* monoclinic Au6La2Sb3 [C2/m], no spin: DFT (r2SCAN) ΔH_f -0.60 eV per atom
* tetragonal ZrLa4Sb5 [I4/m]: DFT (r2SCAN) ΔH_f -1.33 eV per atom
* monoclinic V4MnO5 [P21/m]: r2SCAN+U ΔH_f -2.09 eV per atom
* rhombohedral Re3MoHf2 [R-3m]: DFT (r2SCAN) ΔH_f -0.35 eV per atom
* tetragonal CdPt2Ca5 [I4/mcm]: DFT (r2SCAN) ΔH_f -0.72 eV per atom
* hexagonal GaCo3 [P63/mmc]: DFT (r2SCAN) ΔH_f -0.01 eV per atom
* monoclinic TaB4 [C2/m], no spin: DFT (r2SCAN) ΔH_f -0.34 eV per atom
* trigonal PdCs2F6 [P-3m1]: r2SCAN+rVV10 ΔH_f -2.40 eV per atom
* orthorhombic TaTiN3 [Pnma]: DFT (r2SCAN) ΔH_f -1.28 eV per atom
* orthorhombic NiNd2BaO5 [Immm]: DFT-PBE ΔH_f -2.57 eV per atom
* rhombohedral MoMnI6 [R3]: r2SCAN+U+rVV10 ΔH_f -0.51 eV per atom
* double perovskite MnCoLa2O6 [P21/c]: DFT-PBE ΔH_f -2.44 eV per atom
* rhombohedral TiBaO3: r2SCAN+rVV10 ΔH_f -3.49 eV per atom [measured: TiBaO3 (P4mm): formation enthalpy -1659.8 kJ/mol (298 K)]
* stannite-type ZnCu2GeTe4: hybrid DFT (HSE06) ΔH_f -0.31 eV per atom
* hexagonal Sn2Ni3Lu [P-62m]: DFT (r2SCAN) ΔH_f -0.39 eV per atom
* monoclinic MgH2SO4F2 [C2/c]: r2SCAN+rVV10 ΔH_f -1.98 eV per atom